DFT results

| Crystal | System | Functional | Remark | Result |
|---|---|---|---|---|
| β-Si3N4(0001) with 6.0 OH and 6.0 NH per nm² | one impact of a neutral 25 eV Ar atom, incident along the normal, aimed at a point 0.1 Å from the highest Si atom, on a line that passes 0.96 Å from O 1.2 Å above the top and 1.84 Å from H 1.1 Å above the top, slab at 0 K, at the moment of the greatest force on the projectile | r2SCAN molecular dynamics | the total energy wasn't well conserved; one trajectory, not a mean | kinetic energy carried by the projectile 16.28 eV |
| initially bare Si(100), with buckled dimers (p(2×2)), after adding 13.5 F per nm² | one impact of a neutral 25 eV Cl atom, incident along the normal, aimed at a point 0.1 Å from the highest Si atom, on a line that passes 1.30 Å from F 0.8 Å above the top and 1.50 Å from F 0.6 Å above the top, slab at 0 K, depths below the host's highest atom, negative above it | r2SCAN molecular dynamics | one trajectory, not a mean | kinetic energy of the impinging particle at a simulation time of 0.8 fs 25.18 eV; kinetic energy of the impinging particle at a simulation time of 6.1 fs 25.13 eV; kinetic energy of the impinging particle at a simulation time of 11.5 fs 24.28 eV; kinetic energy of the impinging particle at a simulation time of 17 fs 19.77 eV; kinetic energy of the impinging particle at a simulation time of 23.2 fs 4.98 eV; kinetic energy of the impinging particle at a simulation time of 27.9 fs 0.56 eV |